alpha-quartz silica (space group P3221), B in an interstitial position, charge +2, spin 1/2, about C1 symmetry, nucleus: O with 2 Si at 1.61 to 1.62 Å, 3.14 Å from the atom with the most spin; hybrid DFT (HSE06) (remark: this charge is never the stable one); principal ¹⁷O hyperfine value (smallest in size) -13.6 MHz; principal ¹⁷O hyperfine value (middle in size) -13.7 MHz; principal ¹⁷O hyperfine value (largest in size) -20.0 MHz; core-polarization part of the isotropic ¹⁷O hyperfine coupling 1.19 MHz
monoclinic HfO2 (space group P21/c), interstitial Hf, charge +3, spin 1/2, about C1 symmetry, nucleus: O with 4 Hf at 2.04 to 2.22 Å, 2.04 Å from the atom with the most spin; hybrid DFT (HSE06); principal ¹⁷O hyperfine value (smallest in size) 2.77 MHz; principal ¹⁷O hyperfine value (middle in size) 4.35 MHz; principal ¹⁷O hyperfine value (largest in size) -8.29 MHz; core-polarization part of the isotropic ¹⁷O hyperfine coupling 1.89 MHz
beta-Ga2O3 (space group C2/m), Mg on Ga's site next to interstitial H, charge +1, spin 1/2, on the Ga site with 6 O at a mean 2.00 Å, about C1 symmetry, nucleus: O with 2 Ga at 1.82 Å and 1 Mg at 1.97 Å, 2.83 Å from the atom with the most spin; hybrid DFT (HSE06); principal ¹⁷O hyperfine value (smallest in size) -0.42 MHz; principal ¹⁷O hyperfine value (middle in size) -0.57 MHz; principal ¹⁷O hyperfine value (largest in size) -17.4 MHz; core-polarization part of the isotropic ¹⁷O hyperfine coupling 4.47 MHz
α-alumina (space group R-3c), Si dopant on an Al site paired with H in an interstitial position, charge +1, spin 1/2, about C1 symmetry, nucleus: O with 4 Al at 1.86 to 1.99 Å and 1 H at 2.02 Å, 2.02 Å from the atom with the most spin; hybrid DFT (HSE06) (remark: this charge is never the stable one); principal ¹⁷O hyperfine value (smallest in size) -32.4 MHz; principal ¹⁷O hyperfine value (middle in size) -32.5 MHz; principal ¹⁷O hyperfine value (largest in size) -63.8 MHz; core-polarization part of the isotropic ¹⁷O hyperfine coupling 7.81 MHz
sinoite (disilicon dinitride oxide), F dopant on an O site paired with H in an interstitial position, charge -1, spin 1/2, about Cs symmetry, nucleus: O with 2 Si at 1.63 Å, 3.66 Å from the atom with the most spin; hybrid DFT (HSE06) (remark: this charge is never the stable one); principal ¹⁷O hyperfine value (smallest in size) -1.90 MHz; principal ¹⁷O hyperfine value (middle in size) -1.93 MHz; principal ¹⁷O hyperfine value (largest in size) -6.94 MHz; core-polarization part of the isotropic ¹⁷O hyperfine coupling 1.19 MHz
HfZrO4 (space group Pc), N on O's site, polar orthorhombic phase, Hf and Zr in alternate (001) planes, charge 0, spin 1/2, on the O site with 2 Hf and 1 Zr at a mean 2.11 Å, about C1 symmetry, nucleus: O with 2 Hf at 2.13 to 2.26 Å and 2 Zr at 2.13 to 2.28 Å, 2.84 Å from the atom with the most spin; hybrid DFT (HSE06) (remark: this charge is never the stable one); principal ¹⁷O hyperfine value (smallest in size) -3.05 MHz; principal ¹⁷O hyperfine value (middle in size) -3.11 MHz; principal ¹⁷O hyperfine value (largest in size) -14.6 MHz; core-polarization part of the isotropic ¹⁷O hyperfine coupling 2.92 MHz
monoclinic zirconia (space group P21/c), As dopant on a Zr site, charge 0, spin 1/2, about C1 symmetry, nucleus: O with 1 As at 1.78 Å and 2 Zr at 2.18 to 2.25 Å, 1.78 Å from the atom with the most spin; hybrid DFT (HSE06) (remark: this charge is never the stable one); principal ¹⁷O hyperfine value (smallest in size) -22.5 MHz; principal ¹⁷O hyperfine value (middle in size) -23.2 MHz; principal ¹⁷O hyperfine value (largest in size) -70.0 MHz; core-polarization part of the isotropic ¹⁷O hyperfine coupling 12.2 MHz
rutile TiO2 (space group P42/mnm), Al on Ti's site next to a vacancy of O, charge 0, spin 1/2, about C1 symmetry, nucleus: O with 1 Al at 1.76 Å and 2 Ti at 1.84 to 2.01 Å, 2.01 Å from the atom with the most spin; hybrid DFT (HSE06); principal ¹⁷O hyperfine value (smallest in size) 1.88 MHz; principal ¹⁷O hyperfine value (middle in size) 5.04 MHz; principal ¹⁷O hyperfine value (largest in size) 6.59 MHz; core-polarization part of the isotropic ¹⁷O hyperfine coupling -0.28 MHz
c-indium oxide, interstitial O, charge -1, spin 1/2, about C1 symmetry, nucleus: O with 4 In at 2.15 to 2.43 Å and 1 O at 2.23 Å, part of the defect and with the most spin; hybrid DFT (HSE06) (remark: this charge is never the stable one); principal ¹⁷O hyperfine value (smallest in size) 63.0 MHz; principal ¹⁷O hyperfine value (middle in size) 63.3 MHz; principal ¹⁷O hyperfine value (largest in size) -249 MHz; core-polarization part of the isotropic ¹⁷O hyperfine coupling 90.1 MHz
wurtzite zinc oxide (space group P63mc), N dopant on an O site paired with a vacancy on the O sublattice, charge 0, spin 1/2, about Cs symmetry, nucleus: O with 4 Zn at 1.97 to 1.99 Å, 3.78 Å from the atom with the most spin; hybrid DFT (HSE06) (remark: this charge is never the stable one); principal ¹⁷O hyperfine value (smallest in size) -16.3 MHz; principal ¹⁷O hyperfine value (middle in size) -16.3 MHz; principal ¹⁷O hyperfine value (largest in size) -28.8 MHz; core-polarization part of the isotropic ¹⁷O hyperfine coupling 3.11 MHz
InGaZnO4 (space group P2/m), vacancy of Ga next to interstitial H, Ga and Zn ordered in rows, charge -1, spin 1/2, about C1 symmetry, nucleus: O with 1 Ga at 1.89 Å and 1 Zn at 2.00 Å, with the most spin; hybrid DFT (HSE06) (remark: this charge is never the stable one); principal ¹⁷O hyperfine value (smallest in size) 74.5 MHz; principal ¹⁷O hyperfine value (middle in size) 75.6 MHz; principal ¹⁷O hyperfine value (largest in size) -287 MHz; core-polarization part of the isotropic ¹⁷O hyperfine coupling 104 MHz